- Cu3 La2 Ni2 (No. 12): r²SCAN bare conduction-electron plasma energy E<sub>p</sub> 3.28 eV, smallest eigenvalue of the unscreened plasma frequency tensor 2.27 eV, ħω of the lowest plasmon 11.62 eV, plasmonic figure of merit −ε′/ε″ at 633 nm 0.10, solar absorptance at zero transmittance 39 %, visible light transmittance of a 10 nm film 25 %